{"formula": "RbMn4AsSe3", "sg": "Amm2", "xc": "the learned potential PET-OMATPES (at r2SCAN+rVV10's structures)", "E_f (MLIP) [eV per atom]": -0.805, "ML-potential energy above hull E_hull (own composition excluded from the hull) [meV/atom]": 129, "machine-learned force field (MLFF) pressure in the DFT-optimised unit cell [GPa]": 3.9}